Computed values

hydroxylated monoclinic HfO₂(1̄11) surface (2.3 terminal OH/nm², 2.3 bridging OH/nm²), Cl atom (bonded to Hf of the surface) of reacted WCl6 (split into Cl5W (on Hf and O) and Cl (on Hf)), coverage 0.76 per nm² / PBEsol ΔSCF on r2SCAN+rVV10 geometries (remark: its lab check passed, but had no case like this; other products may be lower) / core-level Cl 2p3/2 binding energy (from the vacuum level of the adsorbate-free surface, calibrated to one measured line): 202.82 eV
AlN (0001) face with adsorbed fluorine (F/top-layer Al atomic ratio = 0.75), Cl atom (bonded to B, and to Al of the surface; one of 2 alike) of intact adsorbed BCl3, coverage 1.00 per nm² / r2SCAN ΔSCF on r2SCAN+rVV10 geometries (remark: its lab check passed, but had no case like this; the slab has an unscreened polarization field; the slab's own field lowers the top's lines by roughly 0.55 eV against the substrate's; a bond of the surface opens) / core-level Cl 2p3/2 binding energy (from the vacuum level of the adsorbate-free surface, calibrated to one measured line): 206.59 eV
clean W(110), Cl atom (bonded to 3 W of the surface) of the adsorbed product of the step SiCl4 → SiCl3* + Cl*, coverage 0.88 per nm² / r2SCAN ΔSCF on r2SCAN+rVV10 geometries (remark: its lab check passed, but had no case like this; the product may have lower forms) / core-level Cl 2p3/2 binding energy (from the Fermi level, calibrated to one measured line): 199.53 eV
clean Pt(111), Cl atom (in Cl2Si; bonded to Si; one of 2 alike) of reacted Si2Cl6 (split into Cl3Si (on Pt), Cl2Si (on Pt) and Cl (on Pt)), coverage 0.94 per nm² / PBEsol ΔSCF on r2SCAN+rVV10 geometries (remark: its lab check passed, but had no case like this; other products may be lower) / core-level Cl 2p3/2 binding energy (from the Fermi level, calibrated to one measured line): 198.70 eV
(101) surface of α-cristobalite SiO₂ bearing 2.4 trimethylsiloxy and 2.4 OH groups per square nanometer, Cl atom (bonded to Sn; Cl-Sn 2.33 Å; one of 3 alike) of intact adsorbed SnCl4, coverage 0.61 per nm² / PBEsol ΔSCF on r2SCAN+rVV10 geometries (remark: its lab check passed, but had no case like this; one of several forms of this termination) / core-level Cl 2p3/2 binding energy (from the vacuum level of the adsorbate-free surface, calibrated to one measured line): 204.40 eV
bare 4H-SiC(11-20), Cl atom (bonded to Si, and to Si of the surface) of intact adsorbed SiMe3Cl, coverage 0.93 per nm² / r2SCAN ΔSCF on r2SCAN+rVV10 geometries (remark: its lab check passed, but had no case like this; at best metastable, as a reacted form is lower) / core-level Cl 2p3/2 binding energy (from the vacuum level of the adsorbate-free surface, calibrated to one measured line): 205.81 eV